{"compound": "LaLuCu2O5", "space_group": "Cm", "method": "MACE-MPA-0 (machine-learned potential)", "Debye characteristic temperature from elastic data [K]": 352.1}
{"compound": "ZnGa2S2Se2", "space_group": "P1", "method": "DFT-r2SCAN", "Debye characteristic temperature from elastic data [K]": 300.7}
{"compound": "Pt2Ni5Ga2", "space_group": "C2/m", "method": "DFT-PBEsol", "Debye characteristic temperature from elastic data [K]": 320.4}
{"compound": "CoPtAl2", "space_group": "P4/mmm", "method": "DFT-PBEsol", "Debye characteristic temperature from elastic data [K]": 450.6}
{"compound": "TiPt2Al", "space_group": "P4/mmm", "method": "DFT-PBEsol", "Debye characteristic temperature from elastic data [K]": 328.5}
{"compound": "Zr3CAs", "space_group": "Cmcm", "method": "DFT-PBEsol", "Debye characteristic temperature from elastic data [K]": 480.0}
{"compound": "HfTa2WSi2", "space_group": "Fmm2", "method": "DFT-r2SCAN", "Debye characteristic temperature from elastic data [K]": 390.8}
{"compound": "Ag2ZnSiSe2Te2", "space_group": "Fmm2", "method": "PET-OMAD-S (machine-learned potential)", "Debye characteristic temperature from elastic data [K]": 187.9}
{"compound": "Zr4Pt4SnGeSi2", "space_group": "Pm", "method": "PBE0", "Debye characteristic temperature from elastic data [K]": 339.8}
{"compound": "Ti3CuAl2", "space_group": "P2/m", "method": "DFT-PBEsol", "Debye characteristic temperature from elastic data [K]": 461.7}
{"compound": "Ti3MnO8", "space_group": "Cm", "method": "PET-OMat-S (machine-learned potential)", "Debye characteristic temperature from elastic data [K]": 599.5}
{"compound": "TiMoGe2Si2", "space_group": "F222", "method": "DFT-PBEsol", "Debye characteristic temperature from elastic data [K]": 552.9}
{"compound": "W2B2C", "space_group": "Imm2", "method": "PET-MAD-S 1.6 (machine-learned potential)", "Debye characteristic temperature from elastic data [K]": 446.8}
{"compound": "SrCaRuH6", "space_group": "F-43m", "method": "DFT-HSE06", "Debye characteristic temperature from elastic data [K]": 463.0}
{"compound": "Ag3TeSe4", "space_group": "Pmn2_1", "method": "DFT-PBEsol", "Debye characteristic temperature from elastic data [K]": 97.68}
{"compound": "Zr2Pd3PtSi4", "space_group": "C222", "method": "MACE-MPA-0 (machine-learned potential)", "Debye characteristic temperature from elastic data [K]": 352.6}